DFT results

NaLiTaNbO6 (space group No. 5) was studied in optB88-vdW (remark: doubtful: the cell and its end members may not have kept one structure), where its excess enthalpy over a mechanical mixture of C2 Li2TaNbO6 and C2 Na2TaNbO6 equals 0.752 meV per atom.